Calculated properties

- Mn2Pt9Sn [P4/mmm], neutral Sn-on-Mn antisite, 24-atom cell: r²SCAN density of states within about 0.4 eV of the Fermi level 0.631 states/eV per atom, spin polarisation near the Fermi level 15.91 %, net spin moment of the cell 14.96 μB, largest spin moment on one atom 4.256 μB
- Y3CoAl3Sn2 [P-62m, hexagonal], (10-10) facet, 12.4 Å slab: r²SCAN+rVV10 work function 3.55 eV
- In3S4 [Fd-3m], Ni substituting for In (4-fold site), 16.7% Ni: PBEsol+SOC density of states within about 0.4 eV of the Fermi level 0.274 states/eV per atom, net spin moment of the cell 1.009 μB, largest spin moment on one atom 0.728 μB, largest orbital moment on one atom, in size 0.128 μB
- MgCd5STe5 [P3m1, trigonal], Cl substitutional on S, 1 of 4 replaced: HSE theoretical widest gap near the Fermi level 1.128 eV, theoretical gap between filled and empty levels 0.000 eV
- ZrMoO4 [Cmmm, orthorhombic], (100) facet, 6.7 Å slab: PBEsol+DMFT largest lasting moment of a d shell in the paramagnet 1.577 μB, largest instantaneous moment of a d shell 2.107 μB
- Pd2TlSe3 [P-3m1, trigonal], Cu substitutional on Pd (6-fold site), 1 of 12 replaced: r²SCAN substitution energy 1.18 eV
- Ba2SnBi2 [Immm, orthorhombic], (001) facet, 10.2 Å slab: GGA-PBEsol surface energy 0.68 J/m²
- WCo [R-3m, rhombohedral], (11-20) facet, 8.0 Å slab: MS0 (remark: doubtful: it includes the strain energy of another functional's geometry) surface energy 2.98 J/m²
- Au2SnBi [P-6m2]: r²SCAN+SOC (remark: doubtful) mean Fermi velocity 8.123 10⁵ m/s
- IrSnSe [P21/c, monoclinic], (010) facet, 9.5 Å slab: HSE (remark: doubtful: it includes the strain energy of another functional's geometry) surface energy 1.23 J/m²
- In4NP3 [P3m1, trigonal]: PET-OMat-S+D3(BJ) (machine-learned potential) volume 23.0 Å³ per atom
- tricesium arsenide [P63cm, hexagonal], S substitutional on As, 1 of 6 replaced: GGA-PBEsol density of states within about 0.4 eV of the Fermi level 0.290 states/eV per atom
- CrIrGa2 [Fm-3m], (110) surface, 10.7 Å film: r²SCAN (remark: doubtful: it includes the strain energy of another functional's geometry) surface energy 1.08 J/m²
- Sc3CuAl2 [P4/mmm, tetragonal]: HSE12s volume 18.8 Å³ per atom
- RuRh2Co2Al5 [Cm, monoclinic]: r²SCAN volume 12.5 Å³ per atom
- Mg2RuIn [P63/mmc, hexagonal], Pb substitutional on In, 1 of 8 replaced: HSE substitution energy 0.35 eV
- TeAsCl, neutral As-on-Te antisite in a sheet, periodic cell with 36 atoms: WC (remark: doubtful) work function 6.60 eV
- MoPd5, film, in (10-10) orientation,, film thickness ca. 8 Å, Miller–Bravais indices {11-20} in the underlying hexagonal lattice: SCAN+rVV10 density of states within about 0.2 eV of the Fermi level 0.957 states/eV per atom
- YIrSn [Pnma, orthorhombic], Pt substitutional on Ir, 1 of 8 replaced: r²SCAN density of states within about 0.4 eV of the Fermi level 0.533 states/eV per atom
- MgBeC [F-43m]: GGA-PBEsol volume 9.9 Å³ per atom
- SrPdSb [I41md, tetragonal], (100) facet, 9.0 Å slab: TASK density of states within about 0.2 eV of the Fermi level 0.555 states/eV per atom
- BaAg2GaSn [P4/nmm, tetragonal], (100) facet, 11.8 Å slab: HSE (remark: doubtful: it includes the strain energy of another functional's geometry) surface energy 0.69 J/m²
- MgPd2As [Cmcm, orthorhombic], (001) facet, 14.4 Å slab: LDA (remark: doubtful: it includes the strain energy of another functional's geometry) surface energy 1.68 J/m²
- Na5InS4 [P21/m, monoclinic], neutral Na monovacancy (site 3 of 4), periodic cell with 40 atoms: GGA-PBEsol theoretical widest gap near the Fermi level 2.090 eV, theoretical gap between filled and empty levels 0.000 eV
- MgRh2, (10-10) film, about 13 Å thick, with Al for the outermost Mg: r²SCAN work function 4.55 eV
- Nb3Ru [P4/mmm, tetragonal], neutral Ru monovacancy, in the ruthenium-rich limit, using a cell of 32 atoms: r²SCAN+SOC formation energy 3.61 eV
- rock-salt CdS [Fm-3m], V substituting for Cd, 12.5% V: PBEsol+U net spin moment of the cell 2.938 μB, largest spin moment on one atom 2.651 μB
- Rb2CdZn2O4 [C2/m, monoclinic], neutral H in an interstitial position, relative to the pure elements, supercell of 36 atoms: LDA (remark: doubtful: it includes the strain energy of another functional's geometry) formation energy 0.16 eV
- rhombohedral germanium(II) telluride, vanadium substitutional on Ge, 1 of 16 replaced: HSE (remark: doubtful: it includes the strain energy of another functional's geometry) substitution energy -1.47 eV
- Pb3CdSeTe3 [Amm2, orthorhombic], (010) facet, 22.0 Å slab: HISS ionization potential 5.01 eV
- Ti4AgC3 [P63/mmc]: SevenNet-l3i5 (machine-learned potential) formation energy -0.76 eV per atom
- Ca2Mg3La [P4/mmm, tetragonal], (110) facet, 11.0 Å slab: HSE work function 2.99 eV